DFT results

CdAlInO4 [Imma] / HSE06 / B_0: 164 GPa
La3YIn2Se3S3 [No. 8] / r2SCAN+SOC / N(E) within ~0.4 eV of E_F: 0.447 states/eV per atom
KAlSiO4 [I-4], +1.2% biaxial strain in the (110) plane / r²SCAN / calculated minimum direct energy gap: 5.242 eV
β-MoSi2 [P6222], -1.2% biaxial strain in the (10-10) plane / B1WC / calculated minimum direct energy gap: 1.218 eV
In2Al4N5P [No. 156], constrained to the Ga2Al4N5P lattice / PET-OMat-S (machine-learned potential) (remark: without LO-TO splitting) / ω_max(Γ): 859 cm⁻¹
BiInSb2Te6 [No. 44] / MS-B86bl (remark: doubtful: it includes the strain energy of another functional's geometry) / formation energy per atom: -0.08 eV per atom
NaRa2O6Br [No. 225] / r2SCAN+D3(BJ) (remark: without LO-TO splitting) / ω_max(Γ): 631 cm⁻¹
Ta6PtAg [No. 200] / r²SCAN / formation energy per atom: -0.10 eV per atom
RbGeH2 [No. 5] / LDA / calculated band-gap energy: 1.88 eV
ordered InAs0.25Sb0.75 [No. 25], +2% (001) biaxial strain / PBEsol (remark: doubtful: differences from other cells or methods may come from unequal k-meshes, smearings or other settings) / wavenumber of the lowest-lying optical phonon at the Brillouin zone centre (negative if imaginary): 36.97 cm⁻¹
ZrNbSn [No. 139] / HSE06 / volume per atom: 21.0 Å³/atom
Ca2CdSe3 [No. 71] / LDA / volume per atom: 25.3 Å³/atom